| Compound | Symmetry | Theory | Polycrystalline transverse sound velocity [km/s] | Elastic Debye temperature θ_D [K] | expt. |
|---|---|---|---|---|---|
| ZnP2 | Pna21 | DFT-LDA | 3.583 | 444.9 | ZnP2 (α, P41212): Debye temperature 465 K |
| ordered Ba0.5Ca0.5ZnGe | Imm2, no. 44 | PET-OMat-S (machine-learned potential) | 2.331 | 261.1 | - |